DFT results

- ZrVP2Cl2, freestanding sheet, with the lattice vectors of ZrVAs2Cl2: DFT-LDA density of states within about 0.2 eV of the Fermi level 0.727 states/eV per atom, spin polarisation near the Fermi level 55.41 %, largest spin moment on one atom 0.686 μB
- Cs2CdSe2O6 (R-3m), +0.75% biaxial strain in the (10-10) plane: GGA-PBE mean electron effective mass 0.64 m_e